DFT results

* WFe2Ir in I-4m2: r²SCAN net magnetic moment 1.09 μB per atom
* Na4(O2)F5 in C2/m, monoclinic: r²SCAN other spins edge below the valence band top 0.54 eV, other spins edge above the conduction band bottom 0.62 eV
* SiH2Se in Pnna, orthorhombic: r2SCAN+rVV10 theoretical band gap 3.30 eV
* Y2Ir2Ag in Immm, orthorhombic: r²SCAN width of hyperbolic range 0.00 eV, mean interband ε2 from 800 to 2500 nm 26
* double perovskite Sr2ScOsO6: r²SCAN nearest neighbours (Os–O) 1.96 Å, nearest neighbours (Sc–O) 2.07 Å, nearest neighbours (Sr–O) 2.57 Å
* Sr2Zn2Si in C2/m: r²SCAN unscreened plasma energy of free electrons 2.28 eV, least unscreened plasma energy over polarisations 1.75 eV, lowest plasmon 11.03 eV, plasmonic quality −ε1/ε2 at 633 nm 0.02, sunlight absorbed by an opaque piece 51 %, daylight through a 10 nm film 35 %
* Pu3O5N in C2/c: r2SCAN+U plasma frequency 0.31 eV, rms Fermi velocity 1.40 ×10⁵ m/s, resistivity times mean free path 776 ×10⁻¹⁶ Ω m², lowest plasma frequency 0.21 eV, highest plasma frequency 0.39 eV, resistivity times mean free path along best axis 554 ×10⁻¹⁶ Ω m²
* NiCu3 in C2/m, monoclinic: r²SCAN states at the Fermi level 0.49 per eV per atom
* TlCo(SO4)2 in C2/m, monoclinic: r2SCAN+U Curie Weiss temperature -77 K
* CaMg2(PO4)2 in P-3, trigonal: r²SCAN elastic constant (C11) 143 GPa, elastic constant (C12) 63.6 GPa, elastic constant (C13) 66.8 GPa, elastic constant (C33) 131 GPa, elastic constant (C44) 28.4 GPa, elastic constant (C14) 8.3 GPa
* Pt15Zn4Sn in P4/mmm, tetragonal: r²SCAN volume 15.1 Å³ per atom
* Ca3Rh2Ag in P4/mmm: r²SCAN reflectance (450 nm) 58 %, reflectance (550 nm) 63 %, reflectance (633 nm) 68 %, reflectance (650 nm) 69 %